IrPtSi$_2$ (Pmc2$_1$)
functional: r2SCAN
Ir 5d contribution to N(E$_F$) in states per eV per Ir atom: 0.14
Pt 5d contribution to N(E$_F$) in states per eV per Pt atom: 0.082
Si 3p contribution to N(E$_F$) in states per eV per Si atom: 0.10

Cu2Zn7Ga2 (C2/m)
functional: r2SCAN
Cu 3d contribution to N(E$_F$) in states per eV per Cu atom: 0.089
Zn 3d contribution to N(E$_F$) in states per eV per Zn atom: 0.007
Ga 4s contribution to N(E$_F$) in states per eV per Ga atom: 0.11
Ga 4p contribution to N(E$_F$) in states per eV per Ga atom: 0.30